First-principles data

With DFT-r2SCAN, we obtain for Sb substituting for Se (site 1 of 3) in Cd2SSe in P3m1 (1 in 9) a substitution energy of 2.48 eV. Calculations on cesium rubidium oxide (CsRbO) in I4̄m2 (with -0.5% equibiaxial strain applied parallel to (001)) with HSE06@PBE yield a theoretical widest band gap in the vicinity of the Fermi level of 3.132 eV and a theoretical gap between the highest occupied and lowest unoccupied levels of 3.132 eV. With DFT-PBEsol, we obtain for a neutral S vacancy in CoS2 in Pa-3 (24-atom cell, Co-rich) an energy of formation of 0.71 eV. Calculations on AlGa₅P₃As₃ in Cm with PET-MAD-S 1.6 (machine-learned potential) yield a bulk modulus B0 of 72 GPa. Calculations on a P-for-S substitution (PS) in Mg₂Zn₂SSe₃ in P3m1 (1 in every 4 substituted) with PBEsol+D3(BJ) (remark: doubtful: the moment doesn't fit the electron count, so bands are partly filled on this k-mesh) yield a total spin moment per cell of 0.757 μ_B and a maximum atom-resolved spin moment of 0.166 μ_B. Calculations on a (110) slab of ruthenium cobalt silicide (RuCoSi₂) in P4/mmm (t_film = 6.1 Å) with RPBE (remark: doubtful: it includes the strain energy of another functional's geometry) yield a surface energy σ of 1.03 J m-2. With DFT (LDA), we obtain for a Bi-for-Sb substitution (BiSb) in hafnium antimonide (Hf₃Sb) in P6₃/mmc (1 in every 6 substituted) (remark: doubtful: it includes the strain energy of another functional's geometry) a substitution energy of 0.91 eV. With PBE+D3(BJ), we obtain for a two-dimensional crystal of W₂SSe₃ in C2/m (2-layer) a theoretical smallest valence-to-conduction band gap at the same k-point of 1.380 eV. Calculations on a neutral Fe-on-Al antisite in CrFe2Al in Fm-3m (32-atom cell, from the pure elements) with DFT-PBEsol (remark: doubtful) yield an energy of formation of 1.22 eV. With DFT-r2SCAN, we obtain for a (0001)-oriented dhcp Al surface (t_film = 4.7 Å) an avg. NN distance rNN of 2.808 Å, a film thickness (nucleus to nucleus) of 2.361 Å and a smallest interatomic separation of 2.808 Å. With DFT-PBE, we obtain for a (010) slab of rubidium potassium lanthanum telluride (RbKLa₂Te₄) in C2/m (t_film = 7.1 Å) a theoretical E_gap of 1.24 eV. With DFT-PBE, we obtain for the neutral H interstitial (Hᵢ) in hafnium titanium oxide (HfTi₃O₈) in Pm (relative to the pure elements, supercell of 24 atoms) (remark: doubtful: it includes the strain energy of another functional's geometry) an energy of formation of 1.03 eV. With DFT-PBE, we obtain for Ag (remark: doubtful: the k-mesh, or the interpolation on it, may be too coarse) an electronic density of states near the Fermi level (within about 0.4 eV) of 0.316 states/eV per atom. Calculations on nickel bismuth phosphide (NiBiP) in Pca2₁ with DFT-PBEsol yield a V/N of 17.8 A^3/atom. Calculations on a neutral Mg vacancy (VMg) (10-fold site) in magnesium aluminum antimonide (Mg₄AlSb) in R3̄m (supercell size: 24 atoms) with BLYP (remark: doubtful) yield an electronic density of states near the Fermi level (within about 0.4 eV) of 0.254 states/eV per atom. Calculations on the (11-20) surface of Ba2PCl in R-3m (4.6 Å film) with HSE06@PBE yield a CBM depth below vacuum of 1.52 eV.